- hydroxylated (-111) surface of monoclinic HfO2 with 2.3 terminal OH/nm² and 2.3 bridging OH/nm², band of the O-H stretch of hydrogen-bonded OH bonded to two Hf (one mode per cell) at the reacting site after the step O-H* + SiMe3Cl → O-SiMe3* + HCl, simulation cell of 1.3 nm²: PBEsol (remark: not checked against measurements; the product may have lower forms; rough, from few k-points) infrared band strength per cell, summed over the two in-plane axes 1200 km/mol
- C (space group No. 227), under uniaxial compression along [111], all other stress components relaxed: r²SCAN lateral strain in the [1-10] direction at 24% axial compression 4.0 %, lateral strain in the [1-10] direction at 26% axial compression 5.1 %, lateral strain in the [1-10] direction at 27.2% axial compression 6.4 %, lateral strain in the [1-10] direction at 27.7% axial compression 7.1 %, lateral strain in the [1-10] direction at 28% axial compression 7.5 %, lateral strain in the [1-10] direction at 28.5% axial compression 8.2 %
- amorphous InGaZnO_x (In/Ga/Zn molar ratio 5/1/3), O atom (bonded to 2 In, 1 Ga and 1 Zn; 3.10 Å from the defect) at an O vacancy holding one H (charge -1; as H on metal; the missing O was bonded to 1 Ga and 2 Zn; nearest metals In at 1.6 Å, In at 1.8 Å, Zn at 1.9 Å, Zn at 3.5 Å and In at 3.6 Å): r²SCAN (remark: not checked against measurements; a learned potential made the glass; it may ionize in a larger cell; metals trap two of the electrons, and in HSE06 such forms are almost never as stable as charge +1; without the cell's charged background, about 0.2 eV higher per unit of positive charge; with the core hole its sign may differ) O 1s binding energy shift without final-state effects, relative to the O average in the defect-free film 0.82 eV, ΔEB(O 1s, initial state) with respect to the same site in the defect-free cell 0.03 eV
- decomposition of adsorbed Co(CH2CHCH2)(CO) to adsorbed Co(CH2CHCH2) and adsorbed CO on Co/Si-terminated CoSi(100): r2SCAN+rVV10//rev-vdW-DF2 (remark: this method puts whole depositions too far uphill; the slab's lower magnetic state isn't used) reaction energy for separately adsorbed reactants and products -0.20 eV